Simulation summary

compound & system & functional & remark & result \\
\hline
gaseous MgCpBr⁺ & doublet, cation of: bromo(cyclopentadienyl)magnesium & ωB97X-D3(BJ) & - & net atomic charge of magnesium in the Hirshfeld scheme 0.67 e; cyclopentadienyl Hirshfeld charge q(Cp) 0.57 e; net atomic charge of bromine in the Hirshfeld scheme -0.25 e; Hirshfeld N$_{α}$ − N$_{β}$ for the Mg atom 0.06; Hirshfeld spin population of the cyclopentadienyl (Cp) group 0.93; Hirshfeld N$_{α}$ − N$_{β}$ for the Br atom 0.01 \\
gaseous MgCl(NHtBu)⁺ & doublet, cation of: (tert-butylamido)chloromagnesium & ωB97X-D3(BJ) & - & net atomic charge of magnesium in the Hirshfeld scheme 0.75 e; net atomic charge of chlorine in the Hirshfeld scheme -0.30 e; Hirshfeld charge on the tert-butylamido ligand 0.55 e; Hirshfeld N$_{α}$ − N$_{β}$ for the Mg atom 0.04; Hirshfeld N$_{α}$ − N$_{β}$ for the Cl atom 0.00; Hirshfeld spin population on the tert-butylamido ligand 0.96 \\
gaseous MgCl(NCO)⁻ & doublet, anion of: chloro(isocyanato)magnesium & ωB97X-D3(BJ) & - & net atomic charge of magnesium in the Hirshfeld scheme 0.11 e; net atomic charge of chlorine in the Hirshfeld scheme -0.50 e; Hirshfeld charge on the isocyanato ligand -0.61 e; Hirshfeld N$_{α}$ − N$_{β}$ for the Mg atom 0.89; Hirshfeld N$_{α}$ − N$_{β}$ for the Cl atom 0.06; Hirshfeld spin population on the isocyanato ligand 0.06 \\
gaseous Mg(NH2) & name: amidomagnesium & ωB97X-D3(BJ) & - & net atomic charge of magnesium in the Hirshfeld scheme 0.36 e; Hirshfeld charge of the amido ligand -0.36 e; Hirshfeld N$_{α}$ − N$_{β}$ for the Mg atom 0.94; amido ligand spin population (Hirshfeld) 0.06 \\
gaseous Mg(OH)(OEt) & name: ethoxo(hydroxo)magnesium & ωB97X-D3(BJ) & - & net atomic charge of magnesium in the Hirshfeld scheme 0.79 e; Hirshfeld charge on the OH ligand -0.39 e; net charge on the OC2H5 ligand from Hirshfeld population analysis -0.41 e \\
gaseous MgI(NH2) & name: amidoiodomagnesium & ωB97X-D3(BJ) & - & net atomic charge of magnesium in the Hirshfeld scheme 0.64 e; net atomic charge of iodine in the Hirshfeld scheme -0.31 e; Hirshfeld charge of the amido ligand -0.34 e \\
gaseous MgHCl⁻ & doublet, anion of: chlorohydridomagnesium & ωB97X-D3(BJ) & - & net atomic charge of magnesium in the Hirshfeld scheme -0.15 e; net atomic charge of hydrogen in the Hirshfeld scheme -0.32 e; net atomic charge of chlorine in the Hirshfeld scheme -0.53 e; Hirshfeld N$_{α}$ − N$_{β}$ for the Mg atom 0.87; Hirshfeld N$_{α}$ − N$_{β}$ for the H atom 0.08; Hirshfeld N$_{α}$ − N$_{β}$ for the Cl atom 0.05 \\
gaseous MgBr2 & name: magnesium dibromide & ωB97X-D3(BJ) & - & net atomic charge of magnesium in the Hirshfeld scheme 0.65 e; partial charge per Br atom (Hirshfeld) -0.32 e \\
gaseous Mg(SH)⁺ & singlet, cation of: (sulfanyl)magnesium & ωB97X-D3(BJ) & - & net atomic charge of magnesium in the Hirshfeld scheme 1.09 e; Hirshfeld (stockholder) charge of the sulphanyl (SH) ligand -0.09 e \\
gaseous Mg(OH)2⁺ & doublet, cation of: dihydroxomagnesium & ωB97X-D3(BJ) & - & net atomic charge of magnesium in the Hirshfeld scheme 1.14 e; Hirshfeld (stockholder) charge on each hydroxo group -0.07 e; Hirshfeld N$_{α}$ − N$_{β}$ for the Mg atom 0.00; Hirshfeld spin population ρ$_{s}$ of each hydroxo group 0.50 \\
gaseous MgMe(NH2)⁻ & doublet, anion of: amido(methyl)magnesium & ωB97X-D3(BJ) & the ion is at best metastable & net atomic charge of magnesium in the Hirshfeld scheme -0.04 e; Hirshfeld partial charge on the methyl (Me) ligand -0.49 e; Hirshfeld charge of the amido ligand -0.47 e; Hirshfeld N$_{α}$ − N$_{β}$ for the Mg atom 0.82; Hirshfeld spin population on the methyl ligand 0.12; amido ligand spin population (Hirshfeld) 0.06 \\
gaseous MgMe(OH) & name: hydroxo(methyl)magnesium & ωB97X-D3(BJ) & - & net atomic charge of magnesium in the Hirshfeld scheme 0.70 e; Hirshfeld partial charge on the methyl (Me) ligand -0.30 e; Hirshfeld charge on the OH ligand -0.39 e \\